First-principles data

r2SCAN+U run on tetragonal PdCuO₂ [I4₁22] finished: site magnetic moment (max.) = 0.65 μ_B, saturation magnetic polarisation J_s = 0.00 T, energy gain of the FM state over the most stable alternative spin configuration = -22 meV per magnetic atom